Computed values

At the rev-vdW-DF2 + harmonic transition-state theory level, outward migration of H at the FM Co(0001) surface (most weakly bound H of a 14.7 atoms/nm² adlayer (7 per cell), others left on the surface, from its most stable site ≤2.15 Å deep to the most stable surface site, no tunneling) (remark: not checked against measurements; the saddle leads to a state with another adatom moved) shows a rate constant at 200 °C expressed as log₁₀(k/s⁻¹) of 10.4, a rate constant at 300 °C expressed as log₁₀(k/s⁻¹) of 10.9 and a rate constant at 400 °C expressed as log₁₀(k/s⁻¹) of 11.2.
At the HSE06 ΔSCF level, a Si atom (bonded to 3 C at 1.80 to 1.81 Å; 2.4 Å from the defect's centre; 3.6 Å into the 4H-SiC from the interface at the Si face (0001) of 4H-SiC) at a C vacancy (charge +2; 1.3 Å into the 4H-SiC from the interface at the Si face (0001) of 4H-SiC) in a stack of SiO$_{2}$/4H-SiC stack with (0001) and (000-1) interfaces (remark: atoms' shifts narrowly missed their lab check; one small model of the interface; atoms move off their sites; the frozen core made Si's shifts 12% too large in test molecules) shows a Si 2p core-level shift (CLS) referenced to the average binding energy inside the 4H-SiC with the defect absent of 1.83 eV.
At the r²SCAN with HSE06 band edges level, the As$_{\mathrm{O}}$ defect in Aurivillius-phase SBT in Cmc2$_{1}$ (site 8b, first coordination shell 1 × Ta, average site–Ta distance 1.89 Å) (remark: the host's gap is unsure; this method missed its lab check) shows a (5+/3+) thermodynamic transition level above the valence band edge of 2.65 eV, a (5+/3+) thermodynamic transition level below the conduction band edge of 1.12 eV, a (3+/−) thermodynamic transition level above the valence band edge of 2.71 eV and a (3+/−) thermodynamic transition level below the conduction band edge of 1.06 eV.
At the hybrid DFT (HSE06) level, a nearest-neighbor V$_{\mathrm{Ge}}$–V$_{\mathrm{Ge}}$ pair in zinc-blende Si$_{0.5}$Ge$_{0.5}$ (ordered-alloy cell, N↑ − N↓ equivalent to 0 μB with defect charge 0 and 1 μB with defect charge -1) (remark: the same atoms are lower as another defect; the spin is unsure; may be a broken-symmetry spin state; such energies were too low in their lab check) shows a vertical PL energy, conduction band electron captured by the defect at q = 0 of 0.51 eV, a vertical photoionization energy for electron emission from charge state -1 of 0.86 eV, an E$_{em}$^vert (h⁺ capture, initial q = -1) of 0.23 eV and a vertical photoionization energy for hole emission from charge state 0 of 0.58 eV.
At the G0W0@ωB97X-D3(BJ)//ωB97X-D3(BJ) level, gaseous SnMe3(OSiMe3) (name: trimethyl(trimethylsiloxo)tin) (remark: not checked against measurements) shows an electron binding energy of occupied level 2, numbered downward from the highest with degenerate levels taken together of 10.0 eV, an electron binding energy of occupied level 3, numbered downward from the highest with degenerate levels taken together of 10.5 eV, an electron binding energy of occupied level 4, numbered downward from the highest with degenerate levels taken together of 11.9 eV, an electron binding energy of occupied level 5, numbered downward from the highest with degenerate levels taken together of 12.2 eV, an electron binding energy of occupied level 6, numbered downward from the highest with degenerate levels taken together of 13.3 eV and an electron binding energy of occupied level 7, numbered downward from the highest with degenerate levels taken together of 13.6 eV.
At the DFT (r2SCAN) level, an ordered alloy with zirconium at a site fraction x = 1/8 on the titanium sublattice of titanium mononitride in Fm$\bar{3}$m (neutral Ti7ZrN8 cell of symmetry Fm-3m) (remark: good to about 1 Å³) shows a (V$_{alloy}$ − V$_{host}$) per Zr atom of 5.7 Å³.
According to PBEsol on HSE06 geometries, a nearest-neighbor Ga$_{\mathrm{Zr}}$–Ta$_{\mathrm{Zr}}$ pair in monoclinic zirconium dioxide in P2$_{1}$/c (defect charge +1, electron spin 1/2, point symmetry ~C1) (remark: a lower, rearranged state exists) has a total spin-up minus spin-down population of the Ga atoms of -0.01 electrons, a total spin-up minus spin-down population of the O atoms of 1.05 electrons, a total spin-up minus spin-down population of the Ta atoms of 0.00 electrons and a total spin-up minus spin-down population of the Zr atoms of -0.04 electrons.
At the hybrid DFT (HSE06) level, a nearest-neighbor C$_{\mathrm{O}}$–Y$_{\mathrm{Al}}$ pair in sapphire (aluminum oxide) (charge -1, spin 1/2, about C1 symmetry, nucleus: Al with 5 O at 1.88 to 2.09 Å and 1 C at 1.96 Å, 1.96 Å from the atom with the most spin) (remark: the isotropic part lacks core polarization) shows a smallest-magnitude principal component of A(²⁷Al) of -17.0 MHz, an intermediate-magnitude principal value of the ²⁷Al hyperfine tensor of -23.5 MHz and a largest-magnitude principal value of the ²⁷Al hyperfine tensor of -24.2 MHz.